Calculated properties

Zr2Si2AsTe (P4/nmm) by r2SCAN meta-GGA => density ρ 5.91 g/cm3, energy relative to the most stable decomposition products 31 meV per atom, cohesion energy 5.17 eV per atom, D(E_F) 0.24 per eV per atom
Ac2O2Te (I4/mmm) by HSE06 hybrid DFT => calculated minimum direct energy gap 3.07 eV